DFT results

Ti3Mo4 (space group I4/mmm, tetragonal), +0.8% (001) biaxial strain
functional: HSEsol
theoretical electronic band gap: 0.00 eV

Rb4KH5 (space group R-3m)
functional: HSEsol
theoretical electronic band gap: 3.82 eV

CuAg2VS3Se (space group Cm, monoclinic)
functional: r2SCAN
theoretical electronic band gap: 0.87 eV

Ti2FeNi9 (space group P4/mmm, tetragonal)
functional: optB88-vdW
theoretical electronic band gap: 0.00 eV

Ti4VIn3 (space group I4/mmm, tetragonal), +3% uniaxial deformation along [100], cell otherwise fixed
functional: optB86b-vdW
theoretical electronic band gap: 0.00 eV

Ba3Mn2O7 (space group Imm2, orthorhombic)
functional: HSE06
theoretical electronic band gap: 1.28 eV

CaFeIrGe2 (space group I-4m2, tetragonal)
functional: HISS
theoretical electronic band gap: 0.00 eV

LaMnNP (space group P4/nmm, tetragonal), spin polarization neglected
functional: PBEsol
theoretical electronic band gap: 0.00 eV

Sc3BiN (space group Pm-3m)
functional: HSE06
theoretical electronic band gap: 0.00 eV

BiTe (space group Fm-3m)
functional: OFR2
theoretical electronic band gap: 0.00 eV

CdAlBr5 (space group Immm, orthorhombic)
functional: HSE12
theoretical electronic band gap: 1.65 eV

Cr2Pd3Pt5 (space group Pm, monoclinic), spin polarization neglected
functional: HSE12s
theoretical electronic band gap: 0.00 eV